With HISS, we obtain for a complex of carbon-site sulfur and a nitrogen interstitial in 4H-silicon carbide (hexagonal C site, spin moment 0 μB in charge state +1 and 1 μB in charge state 0, metastable in charge state 0) (remark: one charge is never the lowest (negative U); from an extrapolated curve; such values missed their lab check) an E$_{rel}$ (q = 0, from the q = +1 geometry) of 0.54 eV and a Huang–Rhys factor for lattice relaxation after the charge-state change +1 → 0, evaluated in charge state 0 of 10. Calculations on hafnium-site scandium in ordered Hf$_{0.5}$Zr$_{0.5}$O$_{2}$ (#7) (total magnetic moment 1 μB for q = 0 and 0 μB for q = -1) with DD-r2SCAN (remark: the same atoms are lower as another defect; from an extrapolated curve; such values missed their lab check) yield an E$_{rel}$ (q = 0, from the q = -1 geometry) of 1.20 eV and a Huang–Rhys factor for lattice relaxation after the charge-state change -1 → 0, evaluated in charge state 0 of 32. With DD-r2SCAN, we obtain for a complex of a substitutional bismuth dopant and a substitutional sulfur dopant in germanium (total magnetic moment 0 μB for q = +1 and 1 μB for q = 0) (remark: it has rearranged away from the named sites; one charge is never the lowest (negative U); from an extrapolated curve; such values missed their lab check) an E$_{rel}$ (q = 0, from the q = +1 geometry) of 0.17 eV and a Huang–Rhys factor for lattice relaxation after the charge-state change +1 → 0, evaluated in charge state 0 of 20. With r²SCAN, we obtain for Tc on Si's site in diamond cubic Si (Fd-3m) (net spin 1 μB at charge 0 and 0 μB at charge -1) (remark: such values missed their lab check) an E$_{rel}$ (q = 0, from the q = -1 geometry) of 0.05 eV, a Huang–Rhys factor for lattice relaxation after the charge-state change -1 → 0, evaluated in charge state 0 of 1.5, an effective phonon energy ħΩ in charge state 0, along the 0/-1 configuration coordinate of 35 meV, an E$_{rel}$ (q = -1, from the q = 0 geometry) of 0.06 eV, a Huang–Rhys factor for lattice relaxation after the charge-state change 0 → -1, evaluated in charge state -1 of 1.5 and an effective phonon energy ħΩ in charge state -1, along the 0/-1 configuration coordinate of 37 meV. With DD-r2SCAN, we obtain for Y on Sn's site in rutile SnO2 (P42/mnm) (net spin 2 μB at charge +1 and 1 μB at charge 0) (remark: from an extrapolated curve; such values missed their lab check) an E$_{rel}$ (q = +1, from the q = 0 geometry) of 1.26 eV and a Huang–Rhys factor for lattice relaxation after the charge-state change 0 → +1, evaluated in charge state +1 of 43. With HSE06, we obtain for a complex of oxygen-site carbon and an oxygen vacancy in corundum (aluminum oxide) (total magnetic moment 1 μB for q = -1 and 0 μB for q = -2, metastable configuration at q = -1) (remark: such values missed their lab check) an E$_{rel}$ (q = -1, from the q = -2 geometry) of 1.30 eV, a Huang–Rhys factor for lattice relaxation after the charge-state change -2 → -1, evaluated in charge state -1 of 21, an effective phonon energy ħΩ in charge state -1, along the -1/-2 configuration coordinate of 54 meV, an E$_{rel}$ (q = -2, from the q = -1 geometry) of 1.39 eV, a Huang–Rhys factor for lattice relaxation after the charge-state change -1 → -2, evaluated in charge state -2 of 21 and an effective phonon energy ħΩ in charge state -2, along the -1/-2 configuration coordinate of 58 meV. Calculations on a complex of an oxygen vacancy and an oxygen vacancy in m-hafnia (4-fold Hf-coordinated O site (mean distance 2.20 Å) and 4-fold Hf-coordinated O site (mean distance 2.20 Å), total magnetic moment 0 μB for q = -2 and 1 μB for q = -3) with HSE06 (remark: the spin is unsure; such values missed their lab check) yield an E$_{rel}$ (q = -2, from the q = -3 geometry) of 0.55 eV, a Huang–Rhys factor for lattice relaxation after the charge-state change -3 → -2, evaluated in charge state -2 of 13, an effective phonon energy ħΩ in charge state -2, along the -2/-3 configuration coordinate of 29 meV, an E$_{rel}$ (q = -3, from the q = -2 geometry) of 0.51 eV, a Huang–Rhys factor for lattice relaxation after the charge-state change -2 → -3, evaluated in charge state -3 of 11 and an effective phonon energy ħΩ in charge state -3, along the -2/-3 configuration coordinate of 28 meV. Calculations on Ti on Mg's site in MgO (Fm-3m) (net spin 1 μB at charge +1 and 2 μB at charge 0) with DD-r2SCAN (remark: such values missed their lab check) yield an E$_{rel}$ (q = +1, from the q = 0 geometry) of 1.39 eV, a Huang–Rhys factor for lattice relaxation after the charge-state change 0 → +1, evaluated in charge state +1 of 17, an effective phonon energy ħΩ in charge state +1, along the +1/0 configuration coordinate of 79 meV, an E$_{rel}$ (q = 0, from the q = +1 geometry) of 1.39 eV, a Huang–Rhys factor for lattice relaxation after the charge-state change +1 → 0, evaluated in charge state 0 of 17 and an effective phonon energy ħΩ in charge state 0, along the +1/0 configuration coordinate of 77 meV.